Simulation summary

According to transition-state theory on RPBE//r2SCAN+rVV10, the etch step (*O)2SiF2 + CH2F2(g) → (*O)SiF3 + *OCH2F (CH2F2 breaking the Si-O back bond) on hydroxylated α-quartz SiO<sub>2</sub>(0001) (9.7 geminal silanols/nm²) (computational cell spanning 1.44 nm² in the surface plane) (remark: r2SCAN+rVV10 missed its lab check on barriers; a lower path may exist) has a log10(r/s⁻¹) for barrier crossing per vacant site from the gas at 1 Torr and 25 °C of -63.2, a log10(r/s⁻¹) for barrier crossing per vacant site from the gas at 1 Torr and 250 °C of -35.7 and a log10(r/s⁻¹) for barrier crossing per vacant site from the gas at 1 Torr and 600 °C of -20.9.
According to r2SCAN ΔSCF, an In atom (with a share of the trapped electrons; neighbours O at 2.11, 2.14, 2.16 and 2.19 Å; nearest metal In at 2.85 Å; 4.11 Å from the defect) at interstitial H (charge -1; as a hydroxyl; nearest metals Ga at 2.2 Å, In at 2.6 Å, In at 2.6 Å, Zn at 2.9 Å and In at 3.4 Å) in a-InGaZnO<sub>4</sub> (cooling rate 270 K/ps) (remark: not checked against measurements; a learned potential made the glass; it may ionize in a larger cell; metals trap two of the electrons, and in HSE06 such forms are almost never as stable as charge +1; without the cell's charged background, about 0.2 eV higher per unit of positive charge) has an In 3d XPS binding energy shift vs. the mean over In atoms in the defect-free film of -0.28 eV.
At the HSE06 ΔSCF on r2SCAN+rVV10 geometries level, a Cl atom (in Cl2Hf; bonded to Hf) of the adsorbed product of the step HfCl3* → HfCl2* + Cl* (earlier: HfCl4 dissociates at its bond to Cl) on bare monoclinic HfO2(-111) (coverage 0.76 per nm²) (remark: not checked against measurements; the product may have lower forms) shows a ΔE<sub>B</sub>(Cl 2p3/2) relative to Hf-bonded Cl in HfCl<sub>4</sub> gas of -2.31 eV.
According to HSE06-D3(BJ)//r2SCAN+rVV10, the reaction SiH2Cl2(g) → SiH2Cl* + Cl* (dissociative adsorption; the two halves go to the two atoms of one dimer) at whichever two nearby dimer atoms give the lowest path (bare Si and bare Si) on clean Si(001)-2×1 with +1.5% in-plane biaxial strain (cell cross-section 2.44 nm² parallel to the surface) (remark: not checked against measurements) has an energy of adsorption before reaction, with negative values for bound states of -0.54 eV and a ΔE<sub>rxn</sub> from the separated reactants to the product of -2.55 eV.